Simulation summary

Formula & Space group & Theory & Remark & Excess enthalpy over a mechanical mixture of Pm-3m In3Ga and Pm-3m Cu3Ga [meV/atom] \\
\hline
In2CuGa & P4/mmm, No. 123 & GGA-PBEsol & doubtful: the cell and its end members may not have kept one structure & 177.8 \\